linear response in r2SCAN gives D023 HfAl3 (space group I4/mmm) an electron-phonon coupling λ of 0.23.
r2SCAN+rVV10 predicts that CsSn2F5 (space group Fmm2) has a formation energy of -2.61 eV/atom.
r2SCAN+rVV10 predicts that LaInI₄ (space group Amm2, #38) has a density-of-states mass of the electrons of 2.97 mₑ, an electron mass in the lightest direction of 1.97 mₑ, an electrons' distance to the next band at their edge of 0.25 eV, a density-of-states mass of the holes of 1.17 mₑ, a hole mass in the lightest direction of 0.34 mₑ and a holes' distance to the next band at their edge of 1.46 eV.
r2SCAN+rVV10 predicts that Li₄CaSn₄Te₇ (space group P-3m1, #164) has a volume of 28.7 Å³/atom.
r2SCAN gives Ba₃PtN (space group Cmcm, #63) a largest atomic moment of 0.06 μB, a magnetisation of 0.06 T and a size of the spin polarisation at Fermi level of 27 %.
r2SCAN+rVV10 gives HgInSb (space group P6₃/mmc, #194) a volume of 27.3 Å³/atom.
PBEsol, quasi-harmonic to first order predicts that antiperovskite Nd₃PbN (space group Pm-3m, #221) has a mean linear thermal expansion from 300 to 1000 K by PBEsol of 9.9 10⁻⁶/K, a mean linear thermal expansion at 300 K by PBEsol of 9.2 10⁻⁶/K, a mean Grüneisen parameter at 300 K by PBEsol of 1.41 and a thermal pressure coefficient at 300 K by PBEsol of 2.27 MPa/K.
r2SCAN predicts that γ-tin difluoride (space group P4₁2₁2, #92) has a highest vibration at Γ, without the longitudinal shift of 451 cm⁻¹, a strongest Raman line between 120 and 400 cm⁻¹ of 372 cm⁻¹, a scattering efficiency of the strongest Raman line between 120 and 400 cm⁻¹ of 93.0 10⁻⁹ per cm and steradian, a scattering efficiency of all the Raman lines between 120 and 400 cm⁻¹, longitudinal ones aside of 138.1 10⁻⁹ per cm and steradian and a share of the strongest Raman line between 120 and 400 cm⁻¹ in the spectrum's area of 28 %.